First-principles data

orthorhombic O5 Ta1 V1 [Pmn2₁], biaxially strained by +1.6% in the (010) plane / DFT-PBE / energy relative to the unstrained cell: 6.232 meV/atom / mean in-plane stress, positive in tension: 4.384 GPa